- diamond cubic Si in Fd-3m, Al on Si's site next to B on Si's site, charge -1, spin 1/2, about C3v symmetry, nucleus: Si with 4 Si at 2.36 to 2.37 Å, 6.44 Å from the atom with the most spin, mean of 3 alike: HSE06 (remark: probably depends on the cell's size; the isotropic part lacks core polarization) principal ²⁹Si hyperfine value (smallest in size) -0.64 MHz, principal ²⁹Si hyperfine value (middle in size) -0.66 MHz, principal ²⁹Si hyperfine value (largest in size) -6.07 MHz